Simulation summary

| formula | case | functional | remark | result | experimental value |
|---|---|---|---|---|---|
| Sr-ended orthorhombic perovskite-structured SrHfO<sub>3</sub>(010) covered by Cu(001) | - | r2SCAN+rVV10 with HSE06 band edges | - | electron injection barrier 2.45 eV | - |
| BN(110) (zinc blende type) covered by Au(001) | - | r2SCAN+rVV10 | - | equilibrium interface separation d<sub>eq</sub> 2.26 angstrom | - |
| Pnma InSbS3(001) on P212121 BaSiO3(001) | - | r2SCAN+rVV10 | - | work of separation per unit area 0.34 J/m²; minimum distance across the interface d<sub>min</sub> 2.11 angstrom; interfacial dipole shift 1.42 eV | - |
| Sn(100) on TiO2(001) (anatase structure) | - | r2SCAN+rVV10 | - | equilibrium interface separation d<sub>eq</sub> 1.95 angstrom | - |
| GaAsSb (56.25% Sb)/InAlAs (81.25% In) heterojunction on GaSb(001) | - | HSE06 + SOC | - | electron barrier from GaAs<sub>0.4375</sub>Sb<sub>0.5625</sub> into In<sub>0.8125</sub>Al<sub>0.1875</sub>As -0.230 eV; hole barrier from GaAs<sub>0.4375</sub>Sb<sub>0.5625</sub> into In<sub>0.8125</sub>Al<sub>0.1875</sub>As 0.544 eV; theoretical energy gap of GaAs<sub>0.4375</sub>Sb<sub>0.5625</sub> 0.234 eV; theoretical energy gap of In<sub>0.8125</sub>Al<sub>0.1875</sub>As 0.548 eV | - |
| bilayer with SnS on top of HfSeS | - | r2SCAN+rVV10 | - | E<sub>b</sub> 16.69 meV/Å^2; interface spacing 3.276 angstrom; dipole-induced potential step at the interface -0.23 eV | - |
| bilayer with WTeS on top of WSe<sub>2</sub> | - | r2SCAN+rVV10 with HSE06 band edges | - | electron barrier from WSe<sub>2</sub> into WTeS -0.839 eV | - |
| a-Hf<sub>0.7</sub>Al<sub>0.3</sub>O<sub>1.85</sub> in contact with GaAs | - | dielectric-dependent PBE0 | a learned potential made the glass; this method failed its lab check | theoretical forbidden gap width of the dielectric 6.377 eV | - |
| Ba<sub>2</sub>ZrS<sub>4</sub>(001) (I4/mmm) on a Sc<sub>2</sub>Te<sub>3</sub>(001) (Fddd) substrate | - | r2SCAN+rVV10 with HSE06 band edges | - | hole barrier from Ba<sub>2</sub>ZrS<sub>4</sub> into Sc<sub>2</sub>Te<sub>3</sub> -1.83 eV; electron barrier from Sc<sub>2</sub>Te<sub>3</sub> into Ba<sub>2</sub>ZrS<sub>4</sub> -0.80 eV | - |
| Cd(0001) (P6<sub>3</sub>/mmc) on a Ti<sub>2</sub>C(111) (Fd-3m) substrate | - | r2SCAN+rVV10 | - | work of separation per unit area 3.28 J/m²; minimum distance across the interface d<sub>min</sub> 2.95 angstrom; work function difference (Cd minus Ti<sub>2</sub>C) -0.75 eV | - |
| Pd<sub>3</sub>Sn/Ge(001) interface | - | r2SCAN meta-GGA | - | specific interfacial energy 0.29 J/m² | - |
| InP(110) (F-43m) on a ZnSnP<sub>2</sub>(110) (I-42d) substrate | - | r2SCAN+rVV10 | - | work of separation per unit interface area 1.80 J/m²; closest atomic contact across the interface 2.34 angstrom; potential step due to the interface dipole -0.14 eV | - |
| ZrSi/InGaP<sub>2</sub>(110) interface | - | r2SCAN meta-GGA | - | specific interfacial energy 0.39 J/m² | - |
| Ti in place of Ni at the interface of NiGe(101) on Ge(111) | 1.79×10¹⁴ per cm² | HSE06 hybrid DFT | an idealized interface; the same calculation in r2SCAN failed its lab check | ΔE (substituting for Ni in NiGe atomic layer 2, relative to the main interface site) 0.00 eV; energy relative to the main interface site (Ge site, third atomic layer of NiGe) -0.01 eV; energy at the Ni site in bulk NiGe relative to the main interface site 0.84 eV | - |
| C(001) (diamond type) covered by Pt(001) | - | r2SCAN+rVV10 | this method failed its lab check | interface separation energy 3.83 J/m²; W<sub>adh</sub> (upper limit 2 × metal surface energy) 3.83 J/m²; equilibrium contact angle 58 degrees | Pt on C (graphite): work of adhesion 1.83 J/m² (2073 K, liquid metal, contact angle) |
| CrFe on amorphous Al2O3 | - | r2SCAN with HSE06 band edges | a learned potential made the glass; doubtful | hole injection barrier 4.145 eV | - |
| CuAu<sub>3</sub>(110) (Pm-3m) on an YInO<sub>3</sub>(11-20) (P6<sub>3</sub>cm) substrate | - | r2SCAN+rVV10 | - | minimum distance across the interface d<sub>min</sub> 1.96 angstrom; interfacial dipole shift 0.95 eV | - |
| La<sub>2</sub>Zr<sub>2</sub>O<sub>7</sub>(110) (Fd-3m) on a MgTe(11-20) (P6<sub>3</sub>mc) substrate | - | r2SCAN+rVV10 with HSE06 band edges | - | hole barrier from La<sub>2</sub>Zr<sub>2</sub>O<sub>7</sub> into MgTe -1.86 eV; electron barrier from MgTe into La<sub>2</sub>Zr<sub>2</sub>O<sub>7</sub> 0.58 eV | - |
| TaN(10−10) (tungsten carbide type) covered by Pd(111) | - | r2SCAN+rVV10 | this method failed its lab check | interface separation energy 2.53 J/m²; W<sub>adh</sub> (upper limit 2 × metal surface energy) 2.53 J/m²; equilibrium contact angle 70 degrees | - |
| Sc<sub>2</sub>S<sub>3</sub>(001) (Fddd) on a Cs<sub>2</sub>O(0001) (R-3m) substrate | - | r2SCAN+rVV10 | - | work of separation per unit area 0.40 J/m²; minimum distance across the interface d<sub>min</sub> 3.49 angstrom; interfacial dipole shift 2.54 eV | - |
| Pt<sub>3</sub>Ga/GaSb(110) interface | - | r2SCAN with HSE06 band edges | this method failed its lab check | electron injection barrier 0.41 eV; hole injection barrier 0.13 eV | - |
| HfW<sub>2</sub>/ZnO(0001) interface | - | r2SCAN meta-GGA | - | specific interfacial energy -4.24 J/m² | - |
| C(0001) (graphite type) covered by Ag(111) | - | r2SCAN+rVV10 | - | equilibrium interface separation d<sub>eq</sub> 3.28 angstrom | - |
| Ia-3 Lu2O3(100) on Fm-3m CaO(100) | - | r2SCAN+rVV10 with HSE06 band edges | - | hole barrier from Lu<sub>2</sub>O<sub>3</sub> into CaO -0.26 eV; electron barrier from CaO into Lu<sub>2</sub>O<sub>3</sub> 0.14 eV | - |
| Nb(100) (Im-3m) contact on AlGaN<sub>2</sub>(010) (Pmc2<sub>1</sub>) [wurtzite (10-10)] | - | r2SCAN+rVV10 with HSE06 band edges | this method failed a lab check: a barrier's change between two metals on one substrate | electron injection barrier 1.47 eV; hole injection barrier 2.92 eV | - |
| TiGa3 on β-Ga2O3(001) | - | r2SCAN with HSE06 band edges | this method failed its lab check | electron injection barrier 0.08 eV; hole injection barrier 4.10 eV | - |
| Pm-3m LaPb3(100) on P63/mmc Ti(0001) | - | r2SCAN+rVV10 | - | work of separation per unit area 2.66 J/m²; minimum distance across the interface d<sub>min</sub> 2.84 angstrom; work function difference (LaPb<sub>3</sub> minus Ti) -0.56 eV | - |
| β-Ga<sub>2</sub>O<sub>3</sub>/β-Al<sub>0.5</sub>In<sub>0.25</sub>Ga<sub>1.25</sub>O<sub>3</sub> heterojunction on β-Al<sub>0.5</sub>In<sub>0.25</sub>Ga<sub>1.25</sub>O<sub>3</sub>(001) | - | a dielectric-dependent hybrid + SOC | this method failed a lab check: barrier for holes | hole barrier from β-Ga<sub>2</sub>O<sub>3</sub> into β-Al<sub>0.5</sub>In<sub>0.25</sub>Ga<sub>1.25</sub>O<sub>3</sub> -0.069 eV | - |
| F-43m BeTe(110) on P-4m2 AlInP2(112) [zincblende (110)], fit 4 | - | r2SCAN+rVV10 | this method missed its lab check | hole barrier from BeTe into AlInP<sub>2</sub> 0.30 eV; electron barrier from AlInP<sub>2</sub> into BeTe 0.53 eV | - |
| bilayer with GaTe on top of Mo<sub>0.75</sub>W<sub>0.25</sub>S<sub>2</sub> | - | r2SCAN+rVV10 | - | E<sub>b</sub> 14.53 meV/Å^2; interface spacing 3.636 angstrom; dipole-induced potential step at the interface -0.071 eV | - |
| MoO<sub>2</sub>(010) (P2<sub>1</sub>/c) on a VN(100) (Fm-3m) substrate | - | r2SCAN+rVV10 | - | work of separation per unit area 1.13 J/m²; minimum distance across the interface d<sub>min</sub> 1.86 angstrom; work function difference (MoO<sub>2</sub> minus VN) 2.35 eV | - |
| BaNbO<sub>3</sub>(100) (Pm-3m) on a ZrSiO<sub>4</sub>(110) (I4<sub>1</sub>/amd) substrate | - | r2SCAN+rVV10 | - | minimum distance across the interface d<sub>min</sub> 2.10 angstrom; interfacial dipole shift -1.54 eV | - |